Computed values

transition-state theory on r2SCAN+rVV10 run on OH-terminated amorphous SiO2 (4.1 OH/nm²), reaction O-H* + SiH3(NSi2H6) → O-SiH2(NSi2H6)* + H2 (first ligand exchange), 1.45 nm² cell (remark: this method missed its lab check on barriers; one patch of a glass that a learned potential made) finished: log10 of the gas-surface reaction rate in s⁻¹ per free site at a reactant gas pressure of 1 Torr and 100 °C = -9.0, log10 of the gas-surface reaction rate in s⁻¹ per free site at a reactant gas pressure of 1 Torr and 200 °C = -7.3, log10 of the gas-surface reaction rate in s⁻¹ per free site at a reactant gas pressure of 1 Torr and 300 °C = -6.2, log10 of the gas-surface reaction rate in s⁻¹ per free site at a reactant gas pressure of 1 Torr and 400 °C = -5.3, log k (base 10, s⁻¹) referenced to the adsorbed state, T = 100 °C = -5.1, log k (base 10, s⁻¹) referenced to the adsorbed state, T = 200 °C = -1.6
transition-state theory on RPBE//r2SCAN+rVV10 run on 2×1-reconstructed silicon (001) surface passivated with chlorine, reaction BH3(g) + Cl* → BH2* + HCl(g) (exchange with a surface group; the two bonds swap partners) at a surface Si atom, 2.36 nm² cell (remark: not checked against measurements) finished: log10 of the pseudo-first-order rate constant (s⁻¹) for reaction of a free site with the gas at 1 Torr and 400 °C = -13.7, log10 of the pseudo-first-order rate constant (s⁻¹) for reaction of a free site with the gas at 1 Torr and 600 °C = -9.9, log10 of the pseudo-first-order rate constant (s⁻¹) for reaction of a free site with the gas at 1 Torr and 800 °C = -7.4, log10 of the pseudo-first-order rate constant (s⁻¹) for reaction of a free site with the gas at 1 Torr and 1000 °C = -5.7